{"compound": "initially bare amorphous HfO2, after adsorbing 2.5 HBr per nm²", "system": "removal of one surface atom as H2O(g), 1.20 nm² cell", "method": "HSE06//r2SCAN+rVV10", "remark": "not checked against measurements; a rebuilt layer, which a real surface needn't reach; an upper bound; one patch of a glass that a learned potential made", "E_removal (easiest site found, any ligands from the surface) [eV]": 1.25}
{"compound": "Ga₂O₃ in the amorphous phase", "system": "Ga atom (neighbours O at 1.85, 1.86, 1.89, 1.95 and 2.31 Å; nearest metal Ga at 2.96 Å; 2.68 Å from the defect) at interstitial H (charge 0; as unbonded H; nearest metals Ga at 2.4 Å, Ga at 2.4 Å, Ga at 2.5 Å, Ga at 2.7 Å and Ga at 3.0 Å)", "method": "HSE06 on r2SCAN geometries", "remark": "a learned potential made the glass; this form is never the stable one in HSE06", "site-projected s spin magnetisation (PAW sphere) [electrons]": -0.001, "p contribution to the atom's net spin in its projector augmented-wave (PAW) sphere [electrons]": -0.002, "local d spin magnetization in the PAW sphere [electrons]": 0.000}
{"compound": "elemental silicon", "system": "v_Si center, in its lowest form at each charge", "method": "HSE06", "remark": "a charge isn't stable at this strain", "ΔE_f (q = +1, E_F = E_VBM) at a hydrostatic volume change ΔV/V_0 = -1.5% [meV]": -108, "ΔE_form (-1% strain, uniaxial stress ∥ [110], q = +1, E_F at VBM, most stable orientation) [meV]": -73}
{"compound": "AbA BcB-stacked MoS₂ bilayer at 0° twist", "system": "sites lettered from the bottom, anions in capitals, doped by two symmetric gates, carriers at 300 K, atoms held fixed, steps are vacuum above minus below, each extrapolated to the plane midway between the outermost atoms", "method": "LDA", "remark": "the same calculation in r2SCAN+rVV10 missed its lab check", "electrostatic potential difference across the stack at a hole concentration of 3×10¹³ cm⁻² [mV]": -70.5, "electrostatic potential difference across the stack at a hole concentration of 1×10¹³ cm⁻² [mV]": -79.6, "electrostatic potential difference across the stack at a hole concentration of 0.3×10¹³ cm⁻² [mV]": -83.0, "potential step at zero carrier density [mV]": -84.6, "potential step at an electron density of 0.3×10¹³ cm⁻² [mV]": -79.3, "potential step at an electron density of 1×10¹³ cm⁻² [mV]": -68.4}
{"compound": "H-covered Si(001)-2×1", "system": "neutral C atom on Si's site, 2.36 nm² cell", "method": "HSE06-D3(BJ)//r2SCAN+rVV10", "remark": "r2SCAN+rVV10 missed its lab check", "segregation energy to the 6th atomic layer from the 9th (negative = energetically favored) [eV]": -0.03}
{"compound": "gas-phase dissociative electron attachment e⁻ + V(NEtMe)4 → V(NEtMe)3 + NEtMe⁻", "method": "PBE0-D3(BJ)//ωB97X-D3(BJ)", "remark": "not checked against measurements", "thermochemical reaction threshold ΔE(0 K) [eV]": 2.29}
{"compound": "gaseous Mn(MeCp)(CO)3", "system": "name: tricarbonyl(methylcyclopentadienyl)manganese", "method": "r2SCAN-D4//ωB97X-D3(BJ)", "remark": "not checked against measurements; the double hybrid and the other functionals disagree", "vertical ionization potential [eV]": 7.97}
{"compound": "aluminum-doped monoclinic HfO₂ (P21/c) with a dopant cation fraction of 12.5%, compensating oxygen vacancies at a site fraction of 3.12% and the dopants filling neighboring cation planes one by one along the polar phase's c direction", "system": "stress-free, Hf28Al4O62 cell", "method": "HSE06 on r2SCAN+rVV10 geometries", "remark": "not checked against measurements", "calculated electronic band gap (counting any defect levels) [eV]": 5.91}
{"compound": "Ge(111), with one H on each top Ge atom", "system": "etch step (*Ge)SiI3 + I2(g) → *GeI + SiI4(g) (I2 breaking the last Si-Ge back bond), 1.25 nm² cell", "method": "r2SCAN+rVV10", "remark": "this method missed its lab check on barriers; a lower path may exist", "barrier height ΔE‡ above the adsorbed pre-reaction complex [eV]": 1.69, "TS energy relative to isolated reactants [eV]": 1.19, "E_a,rev (from adsorbed products) [eV]": 2.90, "overall energy barrier (largest increase from any state to a subsequent one, including desorption) [eV]": 1.69}
{"compound": "gaseous SiOClBr", "system": "name: bromochlorooxosilicon", "method": "binary-encounter-Bethe (BEB) theory on Hartree-Fock orbitals with an ωB97M-V threshold", "remark": "not checked against measurements", "total electron-impact ionization cross section Q_ion(12 eV) [Å²]": 0.0953, "total electron-impact ionization cross section Q_ion(15 eV) [Å²]": 0.886, "total electron-impact ionization cross section Q_ion(20 eV) [Å²]": 3.26, "total electron-impact ionization cross section Q_ion(30 eV) [Å²]": 6.62, "total electron-impact ionization cross section Q_ion(50 eV) [Å²]": 9.46, "total electron-impact ionization cross section Q_ion(70 eV) [Å²]": 10.1}
{"compound": "an O vacancy in amorphous In-Ga-Zn oxide (In:Ga:Zn = 5:1:6)", "system": "162-atom sample no. 7, Fermi level at the conduction band minimum, against ½O2", "method": "HSE06 (relaxed in HSE06)", "remark": "a learned potential made the glass; not checked against measurements; the highest saddle's energy is only estimated; corrected for the glass's own relaxation", "formation plus migration energy for long-range diffusion, from the lowest-energy site, charge state +2 [eV]": 2.67}
{"compound": "N solute at the Σ13(320)[001] symmetric tilt grain boundary of fcc Cu", "system": "interstitial, 4.34 solute atoms per nm²", "method": "PBEsol + Landauer transport", "remark": "the same calculation in r2SCAN missed its lab check on pure metals' clean boundaries; may not be converged", "change in specific resistance relative to the clean grain boundary [fΩ m²]": 0.61, "resistance–area product (RA) [fΩ m²]": 0.726, "average electron reflection coefficient [%]": 45.9, "Landauer conductance divided by cross-sectional area [×10¹⁵ S/m²]": 0.6323}
{"compound": "loss of one I atom from adsorbed TaI₄ to the surface, forming TaI₃* and I*, on Si-terminated TaSi₂(101̄2)", "method": "harmonic transition-state theory on r2SCAN+rVV10//rev-vdW-DF2", "remark": "the same calculation in rev-vdW-DF2 missed its lab check on barriers; the surface itself rearranges", "log10 k_b (s⁻¹ per site, unit coverages) at 300 °C": 6.4}
{"compound": "Mo₃Al₈", "space_group": "C2/m", "system": "cell with β = 101°", "method": "PBEsol + defect scattering theory", "remark": "not checked against measurements; only the initial slope, as a whole at.% may add far less; may not be converged with the cell's size", "residual resistivity per at.% of excess Mo (dilute limit, with Mo on Al's site as the compensating defect, at the 4i Al site whose nearest neighbor is Al at 2.68 Å) [μΩ cm]": 17100}
{"compound": "a-Si₃N₄ with an areal density of 4.3 per nm² for NH₂ and 4.3 per nm² for NH", "system": "reaction N-H* + HfCl4 → N-HfCl3* + HCl at a full inhibitor layer of methanesulfonic acid (bound by MeSO3H + NH2* → CH3SO3* + NH3; 3.4 per nm²), less one molecule per cell,, 1.16 nm² cell, gas at 10 Pa", "method": "transition-state theory on r2SCAN+rVV10", "remark": "not checked against measurements; an unconfirmed saddle; its edge-sharing tetrahedra may be unusually reactive; one patch of a glass that a learned potential made; the slab has a lower form; with estimated vibrations", "Arrhenius activation energy of the reaction from the adsorbed state at 250 °C [eV]": 1.14, "log10 of the pre-exponential factor for the reaction from the adsorbed state in s⁻¹ at 250 °C": 13.1, "log10 of the rate constant from the adsorbed state in s⁻¹ at 250 °C": 2.1, "log k_b (base 10, backward reaction, s⁻¹) at 250 °C": 8.5, "lg of the reactive collision probability at the surface at 250 °C": -4.1}
{"compound": "Σ21 (111) twist grain boundary in fluorite CoSi2", "method": "PBEsol", "remark": "not checked against measurements; may include another fault beside the boundary; a lower structure may exist", "work of separation, W_sep [J/m²]": 2.45}